Simulation summary

B₃AlP₂Sb₂ in P3m1
functional: HSE06
formation energy: 0.04 eV per atom

wurtzite MgSe in P6₃mc
functional: HSE06
computed smallest direct gap: 3.667 eV
experiment: MgSe (zinc blende, F-43m): band gap 4.05 eV (300 K)

MgCdMn₄Te₆ in P3m1
functional: HSE06
remark: not the ground state
computed band gap: 1.85 eV

NS in P2₁/c, at 1.5 GPa
functional: rev-vdW-DF2
remark: doubtful: a label or description may not fit the structure that was computed
computed smallest direct gap: 2.294 eV

Sr4In6O12Te in I-43m
functional: HSE06
computed band gap: 2.10 eV

SrCu₃Zn₂ in P6/mmm, on the lattice of SrRh3Zn2
functional: PBEsol+SOC
density of states within about 0.2 eV of the Fermi level: 0.361 states/eV per atom

CaMnBr₆ in C2
functional: r2SCAN+rVV10
formation energy: -1.54 eV per atom

Ga₃Al₃As₄Sb₂ in Cm
functional: PET-OMat-S (machine-learned potential)
transverse speed of sound in a polycrystal: 2.736 km/s
elastic Debye temperature: 305.9 K

WTiSi₃C₅ in P3m1
functional: r²SCAN
remark: doubtful: the cell's symmetry or starting geometry may have kept it from a lower structure
mean distance to the nearest neighbour: 1.922 Å
shortest distance from Ti to its first shell of neighbours: 1.980 Å
longest distance from Ti to its first shell of neighbours: 2.126 Å

MgZr₃C in Pm3̄m
functional: GGA-PBEsol
Drude plasma energy (mean over directions): 3.866 eV
resistivity times mean free path, ρλ (mean over directions): 14.76 10⁻¹⁶ Ω m²
Poisson's ratio (Hill average): 0.225
longitudinal speed of sound in a polycrystal: 6.646 km/s
transverse speed of sound in a polycrystal: 3.961 km/s
elastic Debye temperature: 490.1 K

ScPt₂In in P4/mmm
functional: r²SCAN
elastic constant C13: 116.2 GPa
elastic constant C33: 247.6 GPa
elastic constant C44: 57.79 GPa
Drude plasma energy (mean over directions): 5.139 eV
Drude plasma energy (in the basal plane): 6.172 eV
Drude plasma energy (along c): 1.747 eV

KAuSe₂O₈ in P1̄, on the lattice of RbAuSe2O8
functional: HSE06
computed band gap: 3.59 eV